PBE gives CsK3 in P4/mmm, No. 123 an average DOS within approximately ±0.4 eV of the Fermi level of 0.902 states/eV per atom.

LAK predicts that In in Im-3m (remark: doubtful) has an average DOS within approximately ±0.4 eV of the Fermi level of 0.562 states/eV per atom.